Calculated properties

F1 Ge3 Sr5 (space group I4/mcm)
functional: r2SCAN
mean Bader charge (Sr): 1.34 e
mean Bader charge (Ge): -1.94 e
mean Bader charge (F): -0.91 e

K1 S1 Si1 Te2 Tl1 (space group C2/m)
functional: r2SCAN+rVV10
mean Bader charge (K): 0.82 e
mean Bader charge (Tl): 0.45 e
mean Bader charge (Si): 1.69 e
mean Bader charge (Te): -0.77 e
mean Bader charge (S): -1.41 e

As1 B2 Ge1 Ta4 (space group P-6m2)
functional: r2SCAN
mean Bader charge (Ta): 1.40 e
mean Bader charge (Ge): -0.93 e
mean Bader charge (B): -1.75 e
mean Bader charge (As): -1.16 e

Mo1 Ni14 Ta1 (space group P4/mmm)
functional: r2SCAN
mean Bader charge (Ta): 1.37 e
mean Bader charge (Mo): 0.80 e
mean Bader charge (Ni): -0.15 e

O12 P4 Sb1 (space group C2/c)
functional: r2SCAN
mean Bader charge (Sb): 2.66 e
mean Bader charge (P): 3.88 e
mean Bader charge (O): -1.52 e

Co1 F6 Mg1 (space group R-3)
functional: r2SCAN+U
mean Bader charge (Mg): 1.81 e
mean Bader charge (Co): 2.05 e
mean Bader charge (F): -0.64 e

Be1 F6 Li2 Na1 (space group C2/c)
functional: r2SCAN
mean Bader charge (Na): 0.91 e
mean Bader charge (Li): 0.92 e
mean Bader charge (Be): 1.78 e
mean Bader charge (F): -0.75 e

C1 Mg2 Sc6 (space group Fm-3m)
functional: r2SCAN
mean Bader charge (Sc): 1.02 e
mean Bader charge (Mg): -1.37 e
mean Bader charge (C): -2.67 e

Mo3PtN (space group Pm-3m)
functional: r2SCAN
mean Bader charge (Mo): 0.98 e
mean Bader charge (Pt): -1.28 e
mean Bader charge (N): -1.65 e

In3 Sc3 Se8 Zr1 (space group R-3m)
functional: r2SCAN+rVV10
mean Bader charge (Sc): 1.78 e
mean Bader charge (In): 0.69 e
mean Bader charge (Zr): 2.03 e
mean Bader charge (Se): -1.18 e

Cs2 F6 Rb1 Zn1 (space group Fm-3m)
functional: r2SCAN
mean Bader charge (Cs): 0.92 e
mean Bader charge (Rb): 0.91 e
mean Bader charge (Zn): 1.70 e
mean Bader charge (F): -0.74 e

manganese tetrathiomolybdate (MnMoS4) (space group P-6m2)
functional: r2SCAN+rVV10
mean Bader charge (Mn): 1.20 e
mean Bader charge (Mo): 1.32 e
mean Bader charge (S): -0.63 e

Rb4IrSbCl12 (space group P4/mmm)
functional: r2SCAN+rVV10
mean Bader charge (Rb): 0.87 e
mean Bader charge (Ir): 1.10 e
mean Bader charge (Sb): 2.21 e
mean Bader charge (Cl): -0.57 e

SrCa2Pd7Pt2 (space group R-3m)
functional: r2SCAN
mean Bader charge (Sr): 1.43 e
mean Bader charge (Ca): 1.39 e
mean Bader charge (Pd): -0.46 e
mean Bader charge (Pt): -0.51 e

Cu1 In1 Y1 Zn1 (space group F-43m)
functional: r2SCAN
mean Bader charge (Y): 1.52 e
mean Bader charge (Cu): -0.72 e
mean Bader charge (Zn): -0.54 e
mean Bader charge (In): -0.26 e

Mg2 S8 Ti1 Y3 (space group R-3m)
functional: r2SCAN
mean Bader charge (Y): 2.04 e
mean Bader charge (Mg): 1.69 e
mean Bader charge (Ti): 1.75 e
mean Bader charge (S): -1.41 e

Ag1 Ga5 Te8 (space group C2)
functional: r2SCAN+rVV10
mean Bader charge (Ag): 0.09 e
mean Bader charge (Ga): 0.68 e
mean Bader charge (Te): -0.43 e

As2 O7 Pd2 (space group C2/m)
functional: r2SCAN
mean Bader charge (Pd): 1.04 e
mean Bader charge (As): 2.85 e
mean Bader charge (O): -1.11 e

Hf1 Mn4 Ta1 (space group P-3m1)
functional: r2SCAN
mean Bader charge (Hf): 1.22 e
mean Bader charge (Ta): 0.48 e
mean Bader charge (Mn): -0.43 e

Ca1 Ge3 Pt1 (space group I4mm)
functional: r2SCAN
mean Bader charge (Ca): 1.45 e
mean Bader charge (Pt): -1.27 e
mean Bader charge (Ge): -0.06 e

AuSnSbTe3 (space group P21/m)
functional: r2SCAN+rVV10
mean Bader charge (Au): -0.29 e
mean Bader charge (Sn): 0.73 e
mean Bader charge (Sb): 0.63 e
mean Bader charge (Te): -0.36 e

K4CePu3S8 (space group R-3m)
functional: r2SCAN+rVV10
mean Bader charge (K): 0.80 e
mean Bader charge (Ce): 1.87 e
mean Bader charge (Pu): 1.82 e
mean Bader charge (S): -1.32 e

Cd3 Ge2 Pd1 Y3 (space group P-62m)
functional: r2SCAN
mean Bader charge (Y): 1.66 e
mean Bader charge (Pd): -1.21 e
mean Bader charge (Cd): -0.20 e
mean Bader charge (Ge): -1.58 e

Fe1 La1 P2 Rh1 (space group I-4m2)
functional: r2SCAN
mean Bader charge (La): 1.58 e
mean Bader charge (Fe): 0.47 e
mean Bader charge (Rh): -0.43 e
mean Bader charge (P): -0.81 e